DFT results

Q: What does HSE06 give for SrLa<sub>2</sub>S<sub>2</sub>F<sub>4</sub> (space group I4/mmm) (remark: without LO-TO splitting)?
A: The highest-frequency Γ mode without LO–TO splitting is 378 1/cm.

Q: What does r2SCAN give for HgTe (space group P4<sub>2</sub>/mnm) ((001) in-plane biaxial strain of +1.5%)?
A: The (001) out-of-plane strain is -1.294 %.

Q: What does PBEsol+D3(BJ) give for Mg<sub>2</sub>Hg<sub>3</sub>Se<sub>3</sub>Te<sub>2</sub> (space group R3m) ((0001) in-plane biaxial strain of +3%)?
A: The elastic strain energy is 12.75 meV/atom and the average of the two in-plane principal stresses (tension taken as positive) is 2.313 GPa.

Task: estimate the r2SCAN result for Co<sub>3</sub>NiGa<sub>4</sub>Ge<sub>4</sub> (space group I-42m) (remark: not the ground state).
Answer: magnetic moment per atom 0.24 μB per atom